Calculated properties

| Compound | System | Functional | Remark | Computed Eg (counting any defect levels) [eV] |
|---|---|---|---|---|
| polar o-HfO2 with 18.8% of the cations replaced by In and 4.69% of the O sites left vacant as compensation | stress-free, one quasi-random Hf26In6O61 cell | DFT (LDA) | not checked against measurements; the polar phase is strongly distorted | 2.86 |
| layered hexagonal (held flat) Ga0.75Sc0.25N with Gd on 8.33% of the cation sites | stress-free, one quasi-random Ga32Sc12Gd4N48 cell | HSE06 on r2SCAN+rVV10 geometries | this method missed its lab check; 4f levels left out | 2.51 |